Calculations on CuSr in R-3m with hybrid DFT (HSE06) (remark: doubtful) yield an avg. Fermi velocity v_F of 5.398 10⁵ m/s.